{"compound": "4H-SiC", "system": "complex of a S-on-C substitution and an O interstitial defect, 4H polytype, charge 0, Cs symmetry, atom: the defect's O, with 3 Si as neighbours", "method": "r²SCAN", "remark": "the structure may be metastable in r2SCAN", "on-site IFC along the stiffest principal axis (rest of the lattice fixed) [eV/Å²]": 35.0, "self-force constant along the middle principal axis with the rest of the lattice frozen [eV/Å²]": 27.7, "lowest eigenvalue of the single-atom Hessian (all other atoms frozen) [eV/Å²]": 11.7}
{"compound": "gas-phase dissociation AlCpMe2 → AlMe2 + Cp", "method": "B2GP-PLYP-D3(BJ)//ωB97X-D3(BJ)", "remark": "not checked against measurements", "bond strength (BDE, 0 K) [eV]": 3.38}
{"compound": "clean copper (111) surface", "system": "bis(cyclopentadienyl)ruthenium adsorbed on a full inhibitor layer of pyridine (bound by pyridine → C5H4N* + ½ H2; 4.7 per nm²), A = 1.48 nm² per cell", "method": "transition-state theory on r²SCAN+rVV10", "remark": "not checked against measurements; with estimated vibrations", "Arrhenius activation energy of molecular desorption at 250 °C [eV]": 0.49, "log10 of the pre-exponential factor for molecular desorption in s⁻¹ at 250 °C": 16.3, "log10 k_des (k_des in s⁻¹) for desorption of the intact molecule at 150 °C": 10.4, "log10 k_des (k_des in s⁻¹) for desorption of the intact molecule at 250 °C": 11.6, "log10 k_des (k_des in s⁻¹) for desorption of the intact molecule at 350 °C": 12.3}
{"compound": "adsorbate-free Si(001)-(2×1)", "system": "reaction GeH4(g) → GeH3* + H* (dissociative adsorption; GeH3 goes to the Si atom and H to the As atom) at the two atoms of one dimer (bare Si and bare As), A = 2.36 nm² per surface cell", "method": "rev-vdW-DF2//r²SCAN+rVV10", "remark": "not checked against measurements; other bonds change too; the product isn't quite the equation's", "reaction energy from separated reactants to product [eV]": 0.08}
{"compound": "O vacancy near the interface of SiO₂ on Si₃N₄", "system": "2-coordinated site (all Si) in a-SiO₂, 4.1 Å away from interface 2, EF at the top of the a-Si₃N₄ valence band, μ set by molecular O₂", "method": "HISS", "remark": "one site in one model; includes a wider rearrangement of the stack; not converged with the cell's size; not checked against measurements", "ΔEf, charge state -2 [eV]": 12.15}
{"compound": "AlN", "system": "Be-on-Al substitution, net charge -1 e", "method": "HSE06", "nearest-neighbor Be–N distance [Å]": 1.82, "radial force constant of the shortest Be–N pair [eV/Å²]": 1.2, "d(Be–N) for the 2nd–4th nearest N atoms [Å]": 1.84, "bond-stretching force constant between beryllium and each of its 2nd to 4th closest nitrogen atoms [eV/Å²]": 0.7}
{"compound": "Ta(HCl)(NH)Cl₃ on N-terminated ε-TaN(101̄1)", "method": "rev-vdW-DF2", "remark": "some starts fell apart, so it may be short-lived", "net atoms-in-molecules (AIM) charge of the adsorbate [e]": -0.95, "adsorption-induced work function change at a coverage of one adsorbate per 1.12 nm² [eV]": -0.30, "highest-frequency harmonic mode of the adsorbate [cm-1]": 3223}
{"compound": "amorphous InGaZnO_x (In/Ga/Zn molar ratio 2/1/1)", "system": "In atom (with a share of the trapped electrons; neighbours O at 2.13, 2.24, 2.27 and 2.35 Å; nearest metal Zn at 2.73 Å; 3.96 Å from the defect) at interstitial H (charge -1; as a hydroxyl; nearest metals Ga at 2.4 Å, In at 2.7 Å, In at 2.9 Å, Zn at 2.9 Å and In at 3.1 Å)", "method": "HSE06 on r²SCAN geometries", "remark": "such values missed their lab check, which had only other elements; a learned potential made the glass; the structure isn't a minimum in HSE06; it may ionize in a larger cell; metals trap two of the electrons, and in HSE06 such forms are almost never as stable as charge +1; includes a lasting rearrangement of the glass", "C_Q(¹¹⁵In) [MHz]": -291, "asymmetry parameter η of the electric field gradient tensor": 0.32}